Simulation summary

MACE-MPA-0 (machine-learned potential) gives Cd2 Cu1 Ge2 O8 Zn1 (space group Pm, #6) (remark: doubtful: the cell and its end members may not have kept one structure) a mixing energy relative to CdZnGeO4 and CdCuGeO4 in the Pmc21 structure of 4.129 meV/atom.